Simulation summary

formula, system, method, remark, thermochemical threshold energy at 0 K [eV]
gas-phase DEA reaction SnHCl3 + e⁻ → SnHCl2⁻ + Cl, -, PBE0-D3(BJ)//ωB97X-D3(BJ), not checked against measurements, 0.51
the gas-phase ion-pair formation e⁻ + CHF2OCH3 → CH3OCF2⁺ + H⁻ + e⁻, parent molecule: difluoromethyl methyl ether, ωB97M-V//ωB97X-D3(BJ), not checked against measurements, 10.75
the gas-phase dissociative electron attachment e⁻ + GaH2I → GaH2 + I⁻, -, ωB97M-V//ωB97X-D3(BJ), not checked against measurements, 0.27
reaction IrBr(CO)2(g) + e⁻ → IrBr(CO)⁺(g) + CO(g) + 2e⁻, -, B2GP-PLYP-D3(BJ)//ωB97X-D3(BJ), not checked against measurements, 11.80
"gas-phase electron–TaO2H collision process yielding the Ta(O)H⁺ fragment ion, a neutral O atom and 2 free electrons", -, ωB97M-V//ωB97X-D3(BJ), not checked against measurements; a ground state's spin is unsure, 14.88
gas-phase ion-pair formation e⁻ + NiMe → Ni⁺ + CH3⁻ + e⁻, -, PBE0-D3(BJ)//ωB97X-D3(BJ), not checked against measurements; the double hybrid and the other functionals disagree, 10.31
"gas-phase electron–HfHCl collision process yielding the HfH⁺ fragment ion, a neutral Cl atom and 2 free electrons", -, B2GP-PLYP-D3(BJ)//ωB97X-D3(BJ), not checked against measurements, 11.96
gas-phase dissociative electron attachment e⁻ + GeCl(OEt) → Ge(OEt) + Cl⁻, -, PBE0-D3(BJ)//ωB97X-D3(BJ), not checked against measurements, 0.77
"gas-phase electron–H2NCH2CH2NH2 collision process yielding the NH2CHCH2NH2⁺ fragment ion, a neutral H atom and 2 free electrons", parent molecule: ethylenediamine, PBE0-D3(BJ)//ωB97X-D3(BJ), -, 9.12
dissociative electron attachment to gas-phase WF4Cl yielding Cl⁻ and WF4, -, B2GP-PLYP-D3(BJ)//ωB97X-D3(BJ), not checked against measurements, -0.25
gas-phase dissociative ionization e⁻ + SnF(dmamp) → Sn(dmamp)⁺ + F + 2 e⁻, dmamp: 1-dimethylamino-2-methyl-2-propoxo, r2SCAN-D4//ωB97X-D3(BJ), not checked against measurements, 10.88
the gas-phase dissociative electron attachment e⁻ + SiPhCl2 → SiPhCl + Cl⁻, -, r2SCAN-D4//ωB97X-D3(BJ), not checked against measurements, -0.02